Relaxed structures from a DFT study of interstitial Zn at the As core of the 30° Shockley partial in AlAs (F-43m)

They can include metastable forms and reference structures, such as a clean host or a free molecule. Learned potentials proposed many of the starting structures, and made any amorphous part.

The defect in the dipole's cell (Al288As288Zn), relaxed in r2SCAN:
577
Lattice="21.4726 -19.6914 0.9582 20.3661 19.6914 -0.876 0 0 16.0645" pbc="T T T"
As 12.513 9.42 -0.377
Al 14.851 10.232 -0.254
Al 28.772 10.254 -0.314
As 17.217 6.142 -0.205
As 24.19 6.136 -0.177
Al 19.543 6.954 -0.173
Al 26.501 6.954 -0.232
As 19.517 9.413 -0.186
As 26.469 9.413 -0.235
Al 21.838 10.229 -0.182
As 14.877 12.695 -0.228
Al 17.21 13.511 -0.153
Al 24.159 13.509 -0.176
Al 17.285 3.686 -0.137
Al 24.26 3.678 -0.121
As 21.843 12.69 -0.146
As 17.274 15.97 -0.063
As 24.198 15.973 -0.1
Al 22.073 0.402 0.026
Al 19.606 16.805 -0.04
As 12.847 -0.418 0.132
Al 15.156 0.42 0.052
Al 26.909 -2.861 0.222
Al 12.976 -2.888 0.276
As 29.342 -6.952 0.382
As 31.691 -3.598 0.369
Zn 9.685 -0.684 0.422
Al 10.706 -6.201 0.467
Al 31.67 -6.082 0.473
As 10.68 -3.736 0.467
As 8.392 -6.988 0.595
Al 6.14 -2.887 0.716
Al 34.045 -2.82 0.827
As 6.292 -0.411 0.842
Al 3.996 0.43 0.938
As 41.267 -0.424 1.07
Al 38.97 0.412 1.132
As 34.207 -0.376 1.227
As 4.245 2.882 1.202
Al 6.595 3.693 1.266
As 6.655 6.152 1.367
Al 34.543 3.749 1.476
As 34.586 6.198 1.51
As 32.236 3.022 1.633
Al 9.001 6.937 1.551
Al 11.347 10.268 1.609
As 11.427 2.823 1.681
As 13.705 6.139 1.712
Al 29.955 7.014 1.655
As 29.937 9.462 1.674
Al 13.761 3.68 1.792
Al 27.725 3.685 1.826
As 20.709 6.135 1.842
As 27.664 6.147 1.768
Al 23.027 6.95 1.831
Al 16.039 6.956 1.79
As 16.022 9.416 1.766
As 22.994 9.407 1.823
Al 18.352 10.231 1.82
Al 25.308 10.221 1.783
As 25.298 12.678 1.82
As 30.078 -0.43 1.916
As 18.46 2.863 1.89
As 25.422 2.86 1.891
Al 20.779 3.678 1.901
As 18.367 12.691 1.856
Al 20.691 13.513 1.872
Al 23.067 16.81 1.934
As 23.259 -0.421 2.035
Al 18.605 0.409 2.039
Al 25.564 0.404 2.001
As 20.746 15.974 1.958
As 16.297 -0.414 2.08
As 18.757 -16.817 2.209
Al 21.071 -15.986 2.171
As 21.142 -13.526 2.247
Al 21.141 -6.148 2.249
As 21.082 -3.691 2.178
Al 16.429 -2.871 2.201
Al 23.4 -2.875 2.181
Al 11.78 0.438 2.207
Al 16.527 -12.69 2.307
Al 23.464 -12.704 2.256
As 16.532 -10.234 2.33
As 23.491 -10.244 2.282
Al 18.845 -9.421 2.285
Al 25.818 -9.43 2.325
As 18.824 -6.963 2.266
As 25.813 -6.97 2.295
Al 14.177 -6.157 2.341
As 14.124 -3.697 2.288
As 28.098 -3.69 2.27
Al 30.421 -2.83 2.305
Al 32.209 0.67 2.301
Al 11.888 -9.432 2.448
Al 28.141 -6.147 2.365
As 30.497 -10.277 2.466
As 11.868 -6.974 2.469
As 32.839 -6.945 2.513
Al 7.238 -6.202 2.628
Al 9.557 -3.014 2.573
Al 35.183 -6.157 2.728
As 7.243 -3.751 2.701
As 35.238 -3.697 2.816
As 9.617 -0.573 2.755
Al 37.592 -2.886 2.911
Al 7.416 0.453 2.9
As 2.87 -0.415 2.95
Al 0.566 0.419 3.018
As 37.812 -0.432 3.116
Al 35.512 0.372 3.216
As 7.782 2.868 3.285
As 35.664 2.854 3.443
Al 33.43 7.002 3.533
Al 10.166 3.6 3.618
As 10.175 6.082 3.595
As 12.512 9.418 3.641
Al 31.143 3.826 3.674
As 31.101 6.261 3.66
Al 12.508 6.942 3.696
Al 28.778 10.241 3.702
As 14.956 2.855 3.833
As 28.888 2.86 3.822
As 17.215 6.138 3.812
As 24.192 6.136 3.837
Al 19.542 6.952 3.844
Al 26.503 6.957 3.781
As 19.516 9.41 3.829
As 26.47 9.414 3.781
Al 14.847 10.235 3.763
Al 21.837 10.227 3.835
As 14.868 12.7 3.79
Al 24.158 13.508 3.844
As 21.95 2.858 3.917
Al 17.284 3.682 3.882
Al 24.258 3.678 3.892
As 21.842 12.688 3.871
Al 17.202 13.512 3.866
As 24.199 15.972 3.924
As 19.794 -0.418 4.044
As 26.691 -0.422 4.042
Al 22.095 0.403 4.028
Al 28.993 0.382 3.961
As 17.258 15.972 3.961
Al 19.589 16.806 3.977
Al 15.169 0.41 4.103
As 22.223 -16.811 4.171
Al 17.598 -15.995 4.231
Al 24.552 -15.982 4.178
As 17.606 -3.695 4.204
As 24.578 -3.697 4.211
Al 19.914 -2.873 4.174
Al 26.899 -2.868 4.245
As 12.877 -0.437 4.237
As 17.668 -13.53 4.299
As 24.627 -13.522 4.263
Al 19.982 -12.706 4.262
Al 26.96 -12.707 4.328
As 20.002 -10.245 4.289
As 26.995 -10.242 4.346
Al 15.373 -9.427 4.347
Al 22.322 -9.426 4.286
As 15.352 -6.973 4.332
As 22.308 -6.967 4.265
Al 17.662 -6.152 4.273
Al 24.633 -6.154 4.289
Al 12.986 -2.898 4.316
As 13.065 -10.244 4.427
As 29.345 -6.947 4.397
As 31.704 -3.589 4.38
Al 29.331 -9.423 4.45
Al 10.717 -6.211 4.517
Al 31.674 -6.077 4.487
As 8.4 -7 4.616
As 10.706 -3.757 4.57
Al 6.146 -2.893 4.747
Al 34.081 -2.85 4.829
As 6.317 -0.425 4.902
Al 32.277 0.669 4.888
Al 4.019 0.427 4.981
As 41.22 -0.42 5.084
Al 38.919 0.413 5.16
As 4.244 2.882 5.226
As 34.414 -0.443 5.259
Al 6.591 3.698 5.292
As 6.654 6.156 5.388
Al 34.566 3.752 5.473
As 34.593 6.2 5.521
Al 8.999 6.941 5.567
Al 11.345 10.27 5.624
As 11.394 2.779 5.699
As 32.278 2.999 5.653
As 13.694 6.117 5.728
Al 29.949 7.012 5.687
As 29.938 9.455 5.698
Al 13.741 3.65 5.806
Al 27.715 3.685 5.815
As 27.658 6.145 5.782
Al 16.03 6.944 5.805
Al 23.03 6.948 5.846
As 16.017 9.406 5.78
As 22.993 9.405 5.838
Al 18.347 10.224 5.834
Al 25.307 10.214 5.8
As 25.295 12.669 5.838
As 18.473 2.864 5.904
As 25.414 2.859 5.904
Al 20.788 3.68 5.917
As 20.713 6.136 5.857
As 18.362 12.684 5.869
Al 20.684 13.508 5.886
Al 23.048 16.808 5.946
As 30.274 -0.363 5.96
Al 18.66 0.412 6.047
Al 25.533 0.402 6.031
As 20.733 15.968 5.969
As 16.379 -0.426 6.078
As 23.237 -0.424 6.059
As 18.743 -16.816 6.226
Al 21.06 -15.984 6.187
As 21.08 -3.693 6.196
Al 16.462 -2.883 6.214
Al 23.396 -2.877 6.199
As 21.137 -13.523 6.263
Al 16.531 -12.689 6.32
Al 23.46 -12.699 6.271
As 16.534 -10.234 6.347
As 23.491 -10.239 6.298
Al 18.846 -9.421 6.301
Al 25.82 -9.423 6.344
As 18.824 -6.964 6.283
As 25.82 -6.96 6.312
Al 21.14 -6.149 6.266
As 14.17 -3.728 6.294
As 28.123 -3.667 6.283
Al 30.451 -2.794 6.318
Al 11.666 0.376 6.256
Al 14.2 -6.184 6.353
Al 28.15 -6.131 6.381
As 30.495 -10.274 6.483
Al 11.904 -9.485 6.456
As 11.908 -7.049 6.464
As 32.835 -6.944 6.529
Al 7.237 -6.219 6.644
Al 9.545 -3.027 6.64
As 7.233 -3.771 6.729
Al 35.178 -6.156 6.753
As 35.223 -3.695 6.856
Al 37.573 -2.877 6.936
As 2.823 -0.416 6.947
Al 0.537 0.424 7.014
Al 7.355 0.439 6.985
As 9.538 -0.613 7.25
As 37.758 -0.418 7.165
Al 35.459 0.436 7.3
As 7.774 2.86 7.309
As 35.658 2.895 7.473
Al 10.164 3.606 7.631
As 10.172 6.086 7.607
Al 33.432 6.981 7.554
Al 31.119 3.756 7.666
As 31.112 6.206 7.668
Al 12.506 6.943 7.708
As 12.511 9.418 7.654
Al 28.772 10.233 7.72
As 14.971 2.857 7.84
As 28.852 2.882 7.83
As 17.219 6.142 7.826
Al 26.501 6.946 7.8
As 19.514 9.41 7.845
As 26.467 9.403 7.798
Al 14.848 10.23 7.778
As 14.872 12.692 7.804
Al 29.026 0.433 7.913
As 21.954 2.858 7.937
Al 17.292 3.687 7.891
Al 24.263 3.677 7.911
As 24.189 6.133 7.855
Al 19.544 6.953 7.858
Al 21.835 10.224 7.85
As 21.833 12.683 7.887
Al 17.204 13.508 7.879
Al 24.147 13.5 7.857
As 24.168 15.959 7.935
As 26.725 -0.413 8.032
As 17.262 15.967 7.968
Al 19.589 16.805 7.991
As 13.003 -0.469 8.141
As 19.794 -0.418 8.08
Al 15.249 0.415 8.066
Al 22.093 0.403 8.06
As 22.215 -16.807 8.185
Al 24.544 -15.976 8.194
As 17.614 -3.699 8.231
As 24.583 -3.69 8.226
Al 19.919 -2.873 8.197
Al 17.601 -15.986 8.254
As 17.667 -13.522 8.319
As 24.623 -13.517 8.278
Al 19.981 -12.701 8.28
Al 26.958 -12.71 8.349
As 20.002 -10.24 8.307
Al 22.322 -9.423 8.304
As 22.31 -6.963 8.282
Al 17.665 -6.156 8.295
Al 24.635 -6.148 8.305
Al 13.026 -2.933 8.307
Al 26.908 -2.862 8.254
As 26.993 -10.244 8.364
Al 15.372 -9.437 8.368
As 15.356 -6.982 8.359
As 29.34 -6.949 8.415
As 31.69 -3.596 8.402
As 13.064 -10.263 8.457
Al 29.328 -9.424 8.467
Al 10.75 -6.323 8.495
Al 31.67 -6.08 8.505
As 10.79 -3.91 8.502
As 8.404 -7.015 8.628
Al 6.102 -2.9 8.751
Al 34.045 -2.818 8.859
As 6.138 -0.428 8.902
Al 3.896 0.448 8.996
As 41.236 -0.423 9.095
Al 38.948 0.414 9.161
As 4.229 2.89 9.244
As 34.211 -0.375 9.259
Al 6.594 3.682 9.314
As 6.652 6.145 9.409
Al 34.543 3.747 9.513
As 34.585 6.196 9.553
Al 8.998 6.938 9.583
Al 11.345 10.268 9.639
As 11.445 2.818 9.688
As 32.235 3.021 9.668
As 13.709 6.139 9.738
Al 29.955 7.003 9.689
As 29.94 9.448 9.708
As 9.597 -0.622 9.801
Al 13.77 3.68 9.812
As 27.663 6.141 9.802
Al 16.041 6.956 9.82
As 16.021 9.415 9.798
Al 25.309 10.219 9.813
As 25.301 12.676 9.846
As 18.468 2.864 9.92
As 25.421 2.858 9.925
Al 20.784 3.68 9.932
Al 27.724 3.681 9.86
As 20.712 6.136 9.873
Al 23.029 6.95 9.863
As 22.994 9.407 9.854
Al 18.35 10.229 9.852
As 18.36 12.688 9.888
Al 20.682 13.508 9.904
As 30.079 -0.429 9.95
Al 25.565 0.402 10.039
As 20.724 15.968 9.989
Al 23.038 16.804 9.963
As 16.349 -0.42 10.108
As 23.26 -0.421 10.077
Al 11.796 0.4 10.059
Al 18.639 0.412 10.076
As 18.747 -16.815 10.242
Al 21.06 -15.98 10.205
As 21.085 -3.691 10.218
Al 16.459 -2.877 10.234
Al 23.402 -2.875 10.217
As 21.136 -13.521 10.28
Al 16.526 -12.691 10.343
Al 23.458 -12.699 10.289
As 23.488 -10.24 10.315
Al 18.845 -9.421 10.321
As 18.826 -6.964 10.306
As 25.811 -6.967 10.329
Al 21.142 -6.148 10.285
As 14.167 -3.723 10.321
As 28.097 -3.689 10.303
Al 30.42 -2.83 10.338
Al 32.211 0.669 10.335
As 16.532 -10.235 10.37
Al 25.816 -9.427 10.361
Al 14.196 -6.181 10.374
Al 28.139 -6.146 10.399
Al 9.574 -3.031 10.421
As 30.494 -10.276 10.498
Al 11.905 -9.484 10.486
As 11.906 -7.047 10.503
As 32.838 -6.945 10.545
Al 7.243 -6.203 10.648
As 7.256 -3.751 10.71
Al 35.181 -6.158 10.76
As 35.236 -3.697 10.849
Al 7.482 0.4 10.795
Al 37.588 -2.886 10.945
As 2.78 -0.421 10.983
Al 0.505 0.426 11.054
As 37.81 -0.432 11.154
Al 35.51 0.371 11.253
As 7.824 2.814 11.305
As 35.661 2.853 11.481
Al 10.194 3.599 11.629
As 10.182 6.081 11.617
Al 33.431 7.002 11.58
Al 31.143 3.826 11.709
As 31.102 6.26 11.697
Al 12.513 6.946 11.722
As 12.513 9.421 11.671
Al 28.778 10.241 11.73
As 17.218 6.14 11.842
Al 26.503 6.957 11.813
As 26.47 9.414 11.812
Al 14.849 10.237 11.795
As 14.868 12.702 11.823
As 14.962 2.863 11.856
As 28.888 2.861 11.857
Al 17.288 3.684 11.909
Al 24.257 3.678 11.926
As 24.192 6.136 11.87
Al 19.544 6.953 11.875
As 19.517 9.411 11.861
Al 21.838 10.227 11.866
As 21.841 12.687 11.9
Al 17.202 13.513 11.9
Al 24.156 13.506 11.867
As 24.194 15.968 11.939
Al 28.994 0.382 11.996
As 21.948 2.859 11.952
As 17.256 15.972 11.996
Al 19.586 16.806 12.015
As 12.859 -0.44 12.132
As 19.788 -0.416 12.097
As 26.692 -0.421 12.079
Al 15.153 0.415 12.075
Al 22.091 0.404 12.072
As 22.21 -16.806 12.204
Al 24.54 -15.974 12.213
As 24.578 -3.695 12.247
Al 19.915 -2.871 12.215
Al 17.594 -15.994 12.267
As 17.666 -13.529 12.336
As 24.621 -13.516 12.297
Al 19.98 -12.705 12.298
As 20.001 -10.243 12.326
Al 22.321 -9.425 12.322
As 22.308 -6.966 12.301
Al 24.632 -6.152 12.324
Al 17.662 -6.149 12.314
As 17.607 -3.691 12.253
Al 12.99 -2.899 12.306
Al 26.9 -2.868 12.28
Al 26.957 -12.709 12.364
As 26.995 -10.243 12.38
Al 15.373 -9.425 12.389
As 15.352 -6.969 12.382
As 29.344 -6.948 12.43
As 31.704 -3.59 12.414
As 13.065 -10.244 12.488
Al 29.33 -9.425 12.484
Al 10.719 -6.219 12.488
Al 31.674 -6.078 12.519
As 10.71 -3.766 12.455
As 8.401 -6.999 12.637
Al 6.137 -2.888 12.745
As 6.274 -0.415 12.815
Al 34.081 -2.851 12.863
Al 32.28 0.668 12.924
Al 3.987 0.432 12.953
As 41.21 -0.421 13.137
Al 38.913 0.412 13.205
As 4.25 2.88 13.246
As 34.416 -0.444 13.296
Al 6.611 3.67 13.302
As 6.661 6.136 13.411
Al 34.566 3.754 13.511
As 34.593 6.202 13.565
Al 9.004 6.931 13.594
As 11.434 2.83 13.715
As 32.278 3 13.688
Al 29.95 7.023 13.721
As 29.935 9.469 13.732
Al 11.346 10.268 13.655
Al 13.765 3.683 13.833
Al 27.715 3.689 13.849
As 13.707 6.141 13.757
As 27.66 6.151 13.815
Al 16.041 6.957 13.836
As 16.024 9.416 13.812
Al 25.308 10.218 13.83
As 18.462 2.864 13.938
As 25.414 2.861 13.938
As 20.711 6.135 13.89
Al 23.028 6.948 13.879
As 22.994 9.406 13.87
Al 18.353 10.23 13.867
As 18.369 12.689 13.901
As 25.295 12.675 13.863
Al 20.692 13.512 13.918
As 30.276 -0.363 13.994
Al 20.781 3.678 13.95
As 20.748 15.972 14
Al 23.067 16.81 13.972
As 16.299 -0.412 14.111
As 23.235 -0.423 14.098
Al 11.728 0.419 14.119
Al 18.608 0.41 14.083
Al 25.531 0.404 14.066
Al 21.057 -15.984 14.223
As 21.078 -3.692 14.236
Al 16.433 -2.869 14.247
Al 23.395 -2.876 14.235
As 9.504 -0.581 14.159
As 18.74 -16.816 14.26
As 21.137 -13.523 14.298
Al 23.459 -12.698 14.307
As 23.492 -10.238 14.332
Al 18.846 -9.419 14.338
As 18.823 -6.962 14.323
As 25.821 -6.96 14.345
Al 21.139 -6.148 14.303
As 14.129 -3.696 14.329
As 28.124 -3.668 14.316
Al 16.532 -12.686 14.358
As 16.533 -10.231 14.387
Al 25.82 -9.422 14.376
Al 14.18 -6.157 14.388
Al 28.152 -6.132 14.414
Al 30.452 -2.794 14.351
As 30.497 -10.281 14.514
Al 11.89 -9.435 14.498
As 11.872 -6.979 14.504
Al 9.535 -3.017 14.472
As 32.836 -6.945 14.562
Al 7.234 -6.206 14.663
As 7.232 -3.756 14.731
Al 35.178 -6.157 14.787
As 35.225 -3.696 14.89
Al 7.381 0.45 14.859
Al 37.575 -2.878 14.972
As 2.865 -0.415 14.971
Al 0.567 0.42 15.051
As 37.761 -0.42 15.21
Al 35.462 0.434 15.338
As 7.797 2.848 15.331
As 35.662 2.892 15.507
As 10.179 6.083 15.64
Al 33.426 7.004 15.587
Al 10.182 3.602 15.654
Al 31.12 3.762 15.698
As 31.111 6.214 15.7
Al 12.512 6.946 15.742
Al 29.028 0.435 15.944
As 14.957 2.866 15.878
As 28.853 2.886 15.862
As 21.949 2.858 15.97
As 19.766 -0.416 16.108
As 26.728 -0.412 16.063
As 22.225 -16.81 16.213
Al 24.555 -15.982 16.218
Al 19.902 -2.871 16.229
Al 17.604 -15.988 16.289
As 24.628 -13.522 16.309
Al 19.984 -12.703 16.315
As 20.006 -10.242 16.34
Al 22.325 -9.424 16.337
As 22.313 -6.965 16.314
Al 17.653 -6.147 16.327
Al 24.637 -6.149 16.337
As 17.591 -3.688 16.262
As 24.586 -3.691 16.258
As 17.67 -13.525 16.352
Al 26.963 -12.714 16.37
As 26.996 -10.248 16.391
Al 15.365 -9.421 16.401
As 15.339 -6.963 16.391
As 13.052 -10.232 16.491
Al 29.33 -9.428 16.497
